First-principles data

Ca3In2As4 in #58, neutral V_As center (7-fold site), supercell size: 36 atoms; PBEsol (remark: doubtful); total spin moment per cell 0.334 Bohr magnetons; largest local magnetic moment (spin contribution) 0.035 Bohr magnetons
MgTaNbO6 in #113, neutral V_Mg center, supercell size: 36 atoms; PBEsol (remark: doubtful: the moment doesn't fit the electron count, so bands are partly filled on this k-mesh); calculated largest gap near E_F 2.598 eV; calculated gap between the highest occupied and lowest unoccupied levels 0.000 eV
CoNi2Si6 in #71, neutral Si_Ni center, 36-atom simulation cell, with respect to the elemental phases; PBEsol; energy of formation 3.46 eV
PdAuSn8 in #21; PBEsol; average volume per atom 24.1 A^3/atom
lithium zinc nitride in #216, (110) surface, 8.7 Å slab; PBE; ionisation energy 3.90 eV
MgAl in #166; MEAM (force field); average volume per atom 19.9 A^3/atom
AgCoAl in #107, (100) surface, 5.8 Å slab; PBEsol; mean nearest-neighbour (NN) spacing 2.433 Å; z_max − z_min of the slab's atomic positions 4.403 Å; separation of the closest pair of atoms 2.291 Å
SnGeSi8C10 in #1; PET-MAD-S 1.6 (machine-learned potential); Voigt–Reuss–Hill shear modulus 164.4 GPa; Young's modulus E in the Hill approximation 385.6 GPa; maximum phonon frequency at Γ (simulation cell) 854.5 cm^-1; energy relative to the composition-weighted average of SnSi4C5 and GeSi4C5 in their Cm forms 5.437 meV/atom
MnSb in P63/mmc, Ni substituting for Mn, 1 in 16; PBE; DOS within ~0.4 eV of E_F 0.796 states/eV per atom; spin polarisation in the vicinity of the Fermi level -29.36 %; total spin moment per cell 41.35 Bohr magnetons; largest local magnetic moment (spin contribution) 2.858 Bohr magnetons
platinum(IV) sulfide in #164, 2D sheet, 3 layers thick; HSE06; electron affinity (EA) 4.76 eV
Co3Ge2 in #187, (11-20) surface, 7.8 Å slab; r2SCAN+rVV10 (remark: doubtful); vacuum work function 4.86 eV
SnSiGe2 in #160, (11-20) surface, H-terminated 4.1 Å slab; MACE-MPA-0 (machine-learned potential); surface energy referenced to the bulk and molecular H2 0.179 J m-2
YAl3N4 in Cmmm; r2SCAN; compression modulus 230 GPa
TaW2Mo in #35, (010) surface, 11.3 Å slab; EAM (force field); surface energy σ 2.33 J m-2
MnS2 in Pa-3, (001) surface, 8.2 Å film; SevenNet-l3i5 (machine-learned potential); surface energy σ 0.77 J m-2
delafossite PdCoO2, (11-20) surface, 5.7 Å slab; PBE; mean nearest-neighbour (NN) spacing 1.890 Å; z_max − z_min of the slab's atomic positions 4.257 Å; separation of the closest pair of atoms 1.843 Å
TlInS2 in I222; mBJ; average electron effective mass 0.50 mₑ
Y2Al3SnSi in #8; PBEsol; a 10.40 Å; unit-cell edge length b 4.104 Å; c 6.793 Å
Al3PAs2 in #119; PBEsol; a 3.968 Å; c 16.82 Å
stannous oxide in #31; PBE+D3(BJ); average electron effective mass 0.31 mₑ
monoclinic tricobalt tetraselenide, (001) surface, 10.6 Å slab; PBEsol; vacuum work function 5.05 eV
Sc3GaAlN5 in #8, neutral V_Sc center (site 3 of 3), supercell size: 30 atoms; LAK (remark: doubtful: the moment doesn't fit the electron count, so bands are partly filled on this k-mesh); total spin moment per cell 2.065 Bohr magnetons; largest local magnetic moment (spin contribution) 0.537 Bohr magnetons
GaAl2As3 in #119, (100) surface, 10.1 Å slab; PBE; electron affinity (EA) 4.44 eV
TiMoC in P3m1; PET-OMat-S (machine-learned potential); compression modulus 213 GPa
Cs2CrFeCl6 in #12; vdW-DF; largest local magnetic moment (spin contribution) 3.357 Bohr magnetons
Ba2SiGe3 in #44; optB88-vdW (remark: doubtful: it includes the strain energy of another functional's geometry); formation enthalpy -0.49 eV/atom
RhNiAs in P4/nmm, neutral As-on-Rh antisite, 24-atom cell; LDA; DOS within ~0.4 eV of E_F 0.402 states/eV per atom
Nb3Al8 in C2/m; PBE; a 9.522 Å; unit-cell edge length b 3.831 Å; c 10.04 Å; crystal density 4.601 g/cm³; mean nearest-neighbour (NN) spacing 2.724 Å; conventional unit cell angle β 102.8 °
AgCuClBr in P3m1, (11-20) surface, 7.9 Å film; PBEsol; calculated smallest direct gap 1.101 eV
GeSi7 in #160, neutral O_i center, supercell size: 32 atoms; LDA; calculated largest gap near E_F 0.428 eV; calculated gap between the highest occupied and lowest unoccupied levels 0.428 eV
VSnSe4 in #12, 2D sheet, 2 layers thick; PBE+D3(BJ); cleavage energy E_cl 0.44 J m-2
CuAlNCl in #156, (11-20) surface, 4.9 Å slab; PBE; mean nearest-neighbour (NN) spacing 1.950 Å; z_max − z_min of the slab's atomic positions 4.803 Å; separation of the closest pair of atoms 1.781 Å